rhombohedral NiCdF6 [R-3], neutral Ni vacancy, 32-atom supercell, referenced to the pure elements; r²SCAN; defect formation enthalpy ΔH_f: 10.83 eV
trigonal SrCuTeO6 [P312], neutral O vacancy, 27-atom supercell, referenced to the pure elements; SevenNet-l3i5 (machine-learned potential); defect formation enthalpy ΔH_f: 0.35 eV
monoclinic Ga4N2PAs [Cm], neutral native As interstitial, 32-atom supercell, referenced to the pure elements; r2SCAN+SOC (remark: doubtful: it includes the strain energy of another functional's geometry); defect formation enthalpy ΔH_f: 2.80 eV
monoclinic Na5NpO6 [C2/m], neutral Na vacancy (site 2 of 3), 36-atom supercell, referenced to the pure elements; GGA-PBEsol; defect formation enthalpy ΔH_f: 3.85 eV
orthorhombic Al7P6As [Imm2], neutral Al-on-P antisite defect (site 2 of 3), 28-atom supercell, referenced to the pure elements; GGA-PBEsol; defect formation enthalpy ΔH_f: 4.25 eV
cubic MoAl12 [Im-3], neutral Al-on-Mo antisite defect, 52-atom cell, Mo-rich growth conditions; optB88-vdW (remark: doubtful: it includes the strain energy of another functional's geometry); defect formation enthalpy ΔH_f: 2.18 eV
monoclinic CaLa2Cu2Al7 [C2/m], neutral Ca-on-La antisite defect, 36-atom supercell, referenced to the pure elements; HSE (remark: doubtful: it includes the strain energy of another functional's geometry); defect formation enthalpy ΔH_f: 0.70 eV
Sc3GeN2 [P63/mmc], neutral Sc vacancy (3-fold site), 36-atom cell, from the pure elements; DFT-LDA (remark: doubtful: it includes the strain energy of another functional's geometry); defect formation enthalpy ΔH_f: 4.66 eV
tetragonal LaRhPdSi2 [I-4m2], neutral Rh-on-Si antisite defect, 25-atom supercell, referenced to the pure elements; GGA-PBEsol; defect formation enthalpy ΔH_f: 1.03 eV
monoclinic Au4In4Bi3Sb [Cm], neutral Au vacancy (next to 4 Bi, 3 In and 1 Sb), 36-atom supercell, referenced to the pure elements; HSE (remark: doubtful: it includes the strain energy of another functional's geometry); defect formation enthalpy ΔH_f: 0.45 eV
GaAl7P8 [P3m1], neutral P vacancy (site 4 of 8), 64-atom cell, from the pure elements; MACE-MPA-0+D3(BJ) (machine-learned potential); defect formation enthalpy ΔH_f: 3.55 eV
Sn3PtS5Te3 [Cm], neutral S vacancy (site 5 of 5), 24-atom cell, from the pure elements; rVV10; defect formation enthalpy ΔH_f: 0.81 eV
trigonal ordered Si0.5Sn0.5 [P3m1], neutral Si vacancy (site 1 of 4), 32-atom cell, Sn-rich growth conditions; HSE (remark: doubtful: it includes the strain energy of another functional's geometry); defect formation enthalpy ΔH_f: 2.25 eV
triclinic ordered MoS0.25Se1.25Te0.5 [P1], neutral Se vacancy (site 3 of 5), 24-atom supercell, referenced to the pure elements; r²SCAN (remark: doubtful: it includes the strain energy of another functional's geometry); defect formation enthalpy ΔH_f: 3.19 eV
rhombohedral Ag2Cr3TaS8 [R-3m], neutral Cr-on-Ag antisite defect, 28-atom supercell, referenced to the pure elements; r²SCAN; defect formation enthalpy ΔH_f: -0.61 eV
orthorhombic Ti2NbSn [Ama2], neutral Ti vacancy (site 1 of 2), 32-atom supercell, referenced to the pure elements; GGA-PBEsol; defect formation enthalpy ΔH_f: 1.92 eV
TaW3S5Se3 [Cm], neutral Se-on-W antisite (site 2 of 3), 24-atom cell, from the pure elements; r2SCAN+SOC (remark: doubtful: it includes the strain energy of another functional's geometry); defect formation enthalpy ΔH_f: 4.85 eV
tetragonal TiTa3 [P4/mmm], neutral Ta vacancy (next to 8 Ta), 32-atom cell, Ti-rich growth conditions; GGA-PBEsol; defect formation enthalpy ΔH_f: 2.66 eV
Y3Sc4N7 [Immm], neutral N vacancy (site 2 of 4), 28-atom cell, from the pure elements; rSCAN (remark: doubtful: it includes the strain energy of another functional's geometry); defect formation enthalpy ΔH_f: 3.88 eV
monoclinic CaPd6Cu6 [C2/m], neutral Cu vacancy (site 1 of 2), 26-atom supercell, referenced to the pure elements; GGA-PBEsol; defect formation enthalpy ΔH_f: 1.40 eV
orthorhombic ordered CdSe0.5Te0.5 [Pmm2], neutral Cd vacancy (site 1 of 6), 24-atom supercell, referenced to the pure elements; MACE-MPA-0 (machine-learned potential); defect formation enthalpy ΔH_f: 2.44 eV
InNbO3, neutral In vacancy in a sheet, 30-atom supercell, referenced to the pure elements; MACE-MPA-0 (machine-learned potential); defect formation enthalpy ΔH_f: 0.84 eV
orthorhombic Mo3ReS6Te2 [Pmm2], neutral S vacancy (site 3 of 3), 24-atom supercell, referenced to the pure elements; MACE-MPA-0 (machine-learned potential) (remark: doubtful: it includes the strain energy of another functional's geometry); defect formation enthalpy ΔH_f: 2.74 eV
monoclinic ZrFe10Si2 [C2/m], neutral interstitial N, 26-atom supercell, referenced to the pure elements; PET-OMat-S (machine-learned potential); defect formation enthalpy ΔH_f: 0.14 eV
triclinic ordered Sn0.0625Ge0.6875Si0.25 [P1], neutral Si vacancy (site 1 of 4), 32-atom supercell, referenced to the pure elements; r²SCAN; defect formation enthalpy ΔH_f: 2.76 eV
monoclinic ordered In0.6Ga0.4P0.4As0.6 [Cm], neutral P-on-As antisite defect (next to 3 Ga and 1 In), 30-atom supercell, referenced to the pure elements; r²SCAN; defect formation enthalpy ΔH_f: 0.01 eV
rhombohedral Ca4Mg3 [R-3], neutral Ca vacancy (next to 2 Ca and 6 Mg), 28-atom cell, Ca-rich growth conditions; SCAN+rVV10 (remark: doubtful: it includes the strain energy of another functional's geometry); defect formation enthalpy ΔH_f: 0.84 eV
tetragonal ScCo4Al8 [I4/mmm], neutral Co vacancy, 26-atom supercell, referenced to the pure elements; SevenNet-l3i5 (machine-learned potential); defect formation enthalpy ΔH_f: 1.96 eV
tetragonal ordered Sr0.5Ca0.5TiO3 [I-42m], neutral O vacancy (site 2 of 2), 40-atom supercell, referenced to the pure elements; r²SCAN; defect formation enthalpy ΔH_f: 5.96 eV
triclinic HfTi2VSi8 [P1], neutral vanadium-on-Si antisite defect (next to 2 Hf, 2 Si and 4 Ti), 36-atom supercell, referenced to the pure elements; GGA-PBEsol; defect formation enthalpy ΔH_f: 1.20 eV
tetragonal Fe3Co [I4/mmm], neutral interstitial O, 32-atom cell, Fe-rich growth conditions; r²SCAN (remark: doubtful: it includes the strain energy of another functional's geometry); defect formation enthalpy ΔH_f: 1.07 eV
antifluorite K2IrBr6, neutral Ir vacancy, 36-atom supercell, referenced to the pure elements; r²SCAN; defect formation enthalpy ΔH_f: 5.12 eV